Simulation summary

orthorhombic Zr2TiSiO8 (C222, No. 21) / TPSS (remark: doubtful: it includes the strain energy of another functional's geometry) / ΔEf: -3.09 eV per atom
trigonal Pt3Pd2 (P-3m1, No. 164) / PBEsol (remark: without LO-TO splitting) / highest optical phonon frequency at Γ: 212 cm^-1
orthorhombic Pb5Se3Te2 (Immm, No. 71), pressurized to 4 GPa / HSE06 / computed minimum vertical band gap: 0.531 eV
CdHg2ZnTe4 (P-4m2), +2% biaxial strain in the (110) plane, other dimensions held / HSE06 (remark: without LO-TO splitting) / highest optical phonon frequency at Γ: 166 cm^-1